When an O atom (bonded to 4 In; 2.92 Å from the defect) at an O vacancy holding two H (charge 0; as two H on metals; the missing O was bonded to 3 In and 1 Zn; nearest metals In at 2.1 Å, In at 2.3 Å, Zn at 2.3 Å, In at 2.4 Å and Zn at 2.9 Å) in amorphous InGaZnO$_{4}$ is calculated with r2SCAN meta-GGA (remark: not checked against measurements; a learned potential made the glass; includes a lasting rearrangement of the glass; with the core hole its sign may differ), the initial-state O 1s core-level binding energy shift relative to the O average in the defect-free film is -0.17 eV and the initial-state ΔBE(O 1s) vs. the same atom without the defect is 0.19 eV.